Computed values

r²SCAN run on NbRuRhAu (Pmmm, No. 47) finished: CIELAB lightness = 84, color coordinate a* = 0.00, CIE 1976 b* coordinate = 0.00, C* value in CIELAB color space = 0.00
r²SCAN run on B2 IrAl finished: CIELAB lightness = 72, color coordinate a* = 3, CIE 1976 b* coordinate = 4, C* value in CIELAB color space = 5
r²SCAN run on SrScZn2Ga2 (P-3m1, No. 164) finished: CIELAB lightness = 77, color coordinate a* = 4, CIE 1976 b* coordinate = 2, C* value in CIELAB color space = 4
r²SCAN run on SrMgPd2Al (I-4m2, No. 119) finished: CIELAB lightness = 87, color coordinate a* = -1, CIE 1976 b* coordinate = 16, C* value in CIELAB color space = 16
r²SCAN run on Dy3Ni6Al2 (Im-3m, No. 229) finished: CIELAB lightness = 85, color coordinate a* = -1, CIE 1976 b* coordinate = 12, C* value in CIELAB color space = 12
r²SCAN run on Ca3Ni2In7 (Cmmm, No. 65) finished: CIELAB lightness = 86, color coordinate a* = 0.00, CIE 1976 b* coordinate = 8, C* value in CIELAB color space = 8
r²SCAN run on SrCu12 (I4/mmm, No. 139) finished: CIELAB lightness = 83, color coordinate a* = 3, CIE 1976 b* coordinate = 5, C* value in CIELAB color space = 6
r²SCAN run on La2Ag2In3 (Cmcm, No. 63) finished: CIELAB lightness = 79, color coordinate a* = -1, CIE 1976 b* coordinate = 7, C* value in CIELAB color space = 7
r²SCAN run on Mn2As (P4/nmm, No. 129) finished: CIELAB lightness = 74, color coordinate a* = -1, CIE 1976 b* coordinate = 3, C* value in CIELAB color space = 3
r²SCAN run on Sc3RhGaAl2Si2 (Amm2, No. 38) finished: CIELAB lightness = 75, color coordinate a* = 5, CIE 1976 b* coordinate = -3, C* value in CIELAB color space = 6
r²SCAN run on Sr2Rh5Zn12 (R-3m, No. 166) finished: CIELAB lightness = 79, color coordinate a* = -1, CIE 1976 b* coordinate = 0.00, C* value in CIELAB color space = 1
r²SCAN run on Nb2PdSi2 (C2/m, No. 12) finished: CIELAB lightness = 77, color coordinate a* = 0.00, CIE 1976 b* coordinate = 2, C* value in CIELAB color space = 2
r2SCAN+rVV10 run on Sc3Bi2Se (C2/m) finished: CIELAB lightness = 70, color coordinate a* = -1, CIE 1976 b* coordinate = -2, C* value in CIELAB color space = 2
r2SCAN+rVV10 run on La4PtAsS2 (P2/m, No. 10) finished: CIELAB lightness = 55, color coordinate a* = -5, CIE 1976 b* coordinate = -4, C* value in CIELAB color space = 6
r²SCAN run on Ta3NbRu2 (Cmmm) finished: CIELAB lightness = 83, color coordinate a* = -2, CIE 1976 b* coordinate = 2, C* value in CIELAB color space = 2
r²SCAN run on La3Pd20Si6 (Fm-3m, No. 225) finished: CIELAB lightness = 75, color coordinate a* = 1, CIE 1976 b* coordinate = 6, C* value in CIELAB color space = 6
r²SCAN run on LaIrSn5 (P4/mmm, No. 123) finished: CIELAB lightness = 83, color coordinate a* = -3, CIE 1976 b* coordinate = 0.00, C* value in CIELAB color space = 3
r²SCAN run on Zr2VRu5B2 (P4/mbm, No. 127) finished: CIELAB lightness = 80, color coordinate a* = 1, CIE 1976 b* coordinate = -1, C* value in CIELAB color space = 2
r²SCAN run on Ti3Rh5 (Pbam, No. 55) finished: CIELAB lightness = 80, color coordinate a* = 1, CIE 1976 b* coordinate = -2, C* value in CIELAB color space = 2
r2SCAN+rVV10 run on Sr4Ag3Bi8 (P-4m2, No. 115) finished: CIELAB lightness = 77, color coordinate a* = 12, CIE 1976 b* coordinate = 37, C* value in CIELAB color space = 38
r²SCAN run on Y3Pd4Sn (Pm) finished: CIELAB lightness = 76, color coordinate a* = 3, CIE 1976 b* coordinate = 8, C* value in CIELAB color space = 8
r²SCAN run on Nb4GeC2 (Cmcm, No. 63) finished: CIELAB lightness = 79, color coordinate a* = 0.00, CIE 1976 b* coordinate = 5, C* value in CIELAB color space = 5
r²SCAN run on YFeCoSi2 (I-4m2, No. 119) finished: CIELAB lightness = 69, color coordinate a* = 7, CIE 1976 b* coordinate = 2, C* value in CIELAB color space = 7
r²SCAN run on YNi2Cu (R-3m, No. 166) finished: CIELAB lightness = 81, color coordinate a* = 1, CIE 1976 b* coordinate = 1, C* value in CIELAB color space = 2
r²SCAN run on CaAu2Sn (Fm-3m, No. 225) finished: CIELAB lightness = 89, color coordinate a* = 5, CIE 1976 b* coordinate = 3, C* value in CIELAB color space = 6
r²SCAN run on antiperovskite Sm3AlC finished: CIELAB lightness = 75, color coordinate a* = 3, CIE 1976 b* coordinate = -7, C* value in CIELAB color space = 8
r²SCAN run on Ti2TaZn (P4/mmm, No. 123) finished: CIELAB lightness = 78, color coordinate a* = -1, CIE 1976 b* coordinate = 0.00, C* value in CIELAB color space = 1
r²SCAN run on Pd3Cu2In2 (C2/m, No. 12) finished: CIELAB lightness = 80, color coordinate a* = 2, CIE 1976 b* coordinate = 11, C* value in CIELAB color space = 11
r²SCAN run on Nb4SnC2S (P-6m2) finished: CIELAB lightness = 79, color coordinate a* = 2, CIE 1976 b* coordinate = 12, C* value in CIELAB color space = 12
r2SCAN+rVV10 run on C6HN2OS4 (Fdd2) finished: CIELAB lightness = 56, color coordinate a* = 21, CIE 1976 b* coordinate = 16, C* value in CIELAB color space = 27
r²SCAN run on Ca2Cu3Ga (P6_3/mmc, No. 194) finished: CIELAB lightness = 83, color coordinate a* = -5, CIE 1976 b* coordinate = 7, C* value in CIELAB color space = 9
r²SCAN run on BaPdPtGe2 (I-4m2, No. 119) finished: CIELAB lightness = 80, color coordinate a* = 0.00, CIE 1976 b* coordinate = 20, C* value in CIELAB color space = 20